formula; theory; energy from the start [eV]
Si: silicon with 3 Au added and 1 Si removed, in charge state −1, structure 9d04c4; r²SCAN; -0.53